DFT results

Formula	System	Method	Remark	Result
Al$_{2}$O$_{3}$ on (0001)-oriented GaN	N atom (bonded to 3 Ga at 1.91 to 2.00 Å and 1 Al at 1.92 Å; 2.4 Å from the defect's centre; 0.7 Å into the GaN from the interface at the N face (000-1) of GaN) at interstitial H (charge -1; 2.2 Å into the GaN from the interface at the N face (000-1) of GaN) in a stack	PBEsol ΔSCF on HSE06 geometries	atoms' shifts narrowly missed their lab check; one small model of the interface; the glass has partly ordered	N 1s XPS chemical shift relative to the average binding energy inside defect-free GaN -0.81 eV; initial-state contribution to the N 1s core-level shift relative to the mean line position inside defect-free GaN -0.91 eV; total N 1s BE shift minus its initial-state part (ref. mean line inside defect-free GaN) 0.10 eV
β-Si$_{3}$N$_{4}$(0001) (6.0 NH$_{2}$/nm², 6.0 NH/nm²)	N atom (in C7H14HfN3; bonded to H, N and Hf; accepting an H bond from N) of the adsorbed product of the step N-Hf(C5H5)(NMe2)2* + N2H4 → N-Hf(C5H5)(NMe2)(NHNH2)* + HNMe2 (earlier: HfCp(NMe2)3 binds at N-H and loses NMe2 as HNMe2), adsorbed at an areal density of 0.67/nm²	HSE06 ΔSCF on r2SCAN+rVV10 geometries	not checked against measurements; the product may have lower forms	N 1s BE shift (reference: N attached to N and 2 H in N$_{2}$H$_{4}$ vapor) -3.15 eV